Simulation summary

MACE-MPA-0 (machine-learned potential) gives Mn3CoFe6Ni6 (I4mm) a ΔHf of 0.0 eV per atom.

DFT-r2SCAN predicts that Ca2LaAg2Al7 (R-3m) has a ΔHf of -0.4 eV per atom.